Formula; Space group; Case; Theory; Remark; Result
alpha-quartz SiO2; P3221; P on Si's site next to P on Si's site, net spin 1 μB at charge -1 and 0 μB at charge -2, in a metastable form at charge -2; DD-r²SCAN; "one charge is never the lowest (negative U); it has rearranged away from the named sites; one vibration describes it poorly; such values missed their lab check"; "dimensionless Huang–Rhys coupling constant S for the defect relaxing in charge state -1 from its charge -2 geometry 99; effective vibrational quantum ħΩ at charge -1 along the generalized coordinate Q between charge states -1 and -2 22 meV; dimensionless Huang–Rhys coupling constant S for the defect relaxing in charge state -2 from its charge -1 geometry 90; effective vibrational quantum ħΩ at charge -2 along the generalized coordinate Q between charge states -1 and -2 29 meV; full width at half maximum of the emission band at 0 K for hole capture at charge -2 0.55 eV"
wurtzite GaN; P63mc; As on N's site next to F on N's site, net spin 0 μB at charge +2 and 1 μB at charge +1, in a metastable form at charge +2; DD-r²SCAN; "one charge is never the lowest (negative U); one vibration describes it poorly; such values missed their lab check"; "dimensionless Huang–Rhys coupling constant S for the defect relaxing in charge state +2 from its charge +1 geometry 56; effective vibrational quantum ħΩ at charge +2 along the generalized coordinate Q between charge states +2 and +1 24 meV; effective vibrational quantum ħΩ at charge +1 along the generalized coordinate Q between charge states +2 and +1 28 meV; full width at half maximum of the emission band at 0 K for hole capture at charge +1 0.46 eV"
C-type scandium sesquioxide; -; hydrogen in an interstitial position, N↑ − N↓ equivalent to 0 μB at q = +1 and 1 μB at q = 0; HISS; "one charge is never the lowest (negative U); one vibration describes it poorly; such values missed their lab check"; "dimensionless Huang–Rhys coupling constant S for the defect relaxing in charge state +1 from its charge 0 geometry 57; effective vibrational quantum ħΩ at charge +1 along the generalized coordinate Q between charge states +1 and 0 101 meV; effective vibrational quantum ħΩ at charge 0 along the generalized coordinate Q between charge states +1 and 0 69 meV"
zinc-blende gallium monoarsenide; F4̄3m, no. 216; complex of an arsenic vacancy and tin replacing gallium, overall spin moment 1 μB when the defect charge is +1, 0 μB when it is 0, metastable arrangement when it is +1; DD-r²SCAN; "one charge is never the lowest (negative U); one vibration describes it poorly; such values missed their lab check"; "dimensionless Huang–Rhys coupling constant S for the defect relaxing in charge state +1 from its charge 0 geometry 48; effective vibrational quantum ħΩ at charge +1 along the generalized coordinate Q between charge states +1 and 0 9 meV; dimensionless Huang–Rhys coupling constant S for the defect relaxing in charge state 0 from its charge +1 geometry 44; effective vibrational quantum ħΩ at charge 0 along the generalized coordinate Q between charge states +1 and 0 14 meV; FWHM at 0 K of the luminescence from electron capture by a centre of charge +1 0.09 eV"
alpha-aluminum(III) oxide; R3̄c, no. 167; complex of an oxygen vacancy and carbon replacing aluminum, N↑ − N↓ equivalent to 1 μB at q = 0 and 2 μB at q = -1; r²SCAN; "it has rearranged away from the named sites; one charge is never the lowest (negative U); the same atoms are lower as another defect; a lower electronic state was found; one vibration describes it poorly; such values missed their lab check"; "dimensionless Huang–Rhys coupling constant S for the defect relaxing in charge state 0 from its charge -1 geometry 21; effective vibrational quantum ħΩ at charge 0 along the generalized coordinate Q between charge states 0 and -1 85 meV; dimensionless Huang–Rhys coupling constant S for the defect relaxing in charge state -1 from its charge 0 geometry 63; effective vibrational quantum ħΩ at charge -1 along the generalized coordinate Q between charge states 0 and -1 56 meV"